{"compound": "YGe2", "space_group": "P6/mmm", "method": "HSE06", "formation energy from the elements [eV/atom]": -0.52}
{"compound": "Sr3MgSe4", "space_group": "P4/mmm", "method": "DD-r2SCANH", "calculated bandgap energy [eV]": 3.37}
{"compound": "RbScSe2 (rubidium scandium selenide)", "space_group": "R3m, rhombohedral", "method": "PET-OMAD-S (machine-learned potential)", "arithmetic mean of the Voigt and Reuss shear moduli [GPa]": 24.06, "VRH-averaged elastic modulus E [GPa]": 60.49, "elastic stiffness constant C11 [GPa]": 70.53, "elastic stiffness constant C12 [GPa]": 26.63, "elastic stiffness constant C13 [GPa]": 23.37, "elastic stiffness constant C33 [GPa]": 86.27}
{"compound": "Ga2AlInO4", "space_group": "R-3m", "system": "1 + 1 superlattice", "method": "SevenNet-l3i5 (machine-learned potential)", "bulk modulus B [GPa]": 54}